Simulation summary

| Crystal | Symmetry | Case | Functional | Result |
|---|---|---|---|---|
| MnPd6Al | P4/mmm | neutral Mn-on-Pd antisite (next to 4 Mn and 8 Pd), 32-atom cell | r2SCAN | density of states within about 0.4 eV of the Fermi level 0.647 states/eV per atom; spin polarisation near the Fermi level 1.33 %; net spin moment of the cell 22.8 μB; largest spin moment on one atom 4.214 μB |
| Au3CoNi3 | Imm2, No. 44 | - | PBEsol | density of states within about 0.4 eV of the Fermi level 1.212 states/eV per atom; spin polarisation near the Fermi level -50.48 %; largest spin moment on one atom 1.805 μB |
| RuPt9Pd2 | P4/mmm | Al substituting for Pt (site 1 of 4), 1 in 18 | HSE06 | density of states within about 0.4 eV of the Fermi level 0.888 states/eV per atom |
| Ge2MoPt2Si | Pmc2_1, No. 26 | - | optB88-vdW | density of states within about 0.4 eV of the Fermi level 0.250 states/eV per atom |